formula	space group	system	functional	result	measured
tetragonal intermetallic BaLa₂Zn₃	P4/mmm	(101) facet, 14.3 Å thick	AM05	density of electronic states g(E) within roughly 0.2 eV on either side of the Fermi level 0.949 states/eV per atom	-
trigonal tantalum disilicide (TaSi₂)	P3₁12	iron-for-tantalum substitution, substitution level 1/9	r²SCAN	substitutional energy 2.34 eV	-
rhombohedral MgMnC₂O₆	R-3	iron-for-manganese substitution, substitution level 1/4	HSE	calculated energy of the lowest unoccupied state relative to the highest occupied state 4.163 eV; net spin magnetic moment per cell 19 μ_B; highest spin moment of any atom 4.621 μ_B	-
SnO2	Pnma	(001) surface, 5.6 Å film	vdW-DF2	electron affinity χ 6.56 eV	SnO2 (P42/mnm): electron affinity = 4.8 eV